Within r²SCAN, ZrCuAs2 (space group P4/nmm) is found to have a volume of 16.9 Å³ per atom.

tetragonal Li₂Mg₃SnP₄ (space group P4̄2m, #111) was studied in r²SCAN, where its D_calc equals 2.60 g cm⁻³, its energy above the convex hull of competing phases equals 30 meV per atom and its atomization energy per atom equals 3.19 eV atom⁻¹.

Measurements on BaTiO3 (P4mm) find a smallest direct gap of 3.05 eV (298 K, optical absorption). Measurements on BaTiO3 (tetragonal, P4mm) find a band gap of 3.2 eV (approximate). hexagonal BaTiO₃ was studied in HSE, where its calculated Eg^dir equals 3.32 eV and its calculated band gap with SOC equals 3.31 eV.

orthorhombic CuRuO₄ (space group Cmmm, #65) was studied in r²SCAN, where its elastic shear modulus equals 88 GPa and its modulus of elasticity equals 230 GPa.